First-principles data

HfZrIr2W2 (space group Imm2) was studied in HSE12s (remark: doubtful: the cell and its end members may not have kept one structure), where its formation energy referenced to the F-43m phases of HfZrW4 and HfZrIr4 equals -88.55 meV/atom.
HfZrIr3W (space group R3m) was studied in r²SCAN (remark: doubtful: the cell and its end members may not have kept one structure), where its formation energy referenced to the F-43m phases of HfZrW4 and HfZrIr4 equals -112.7 meV/atom.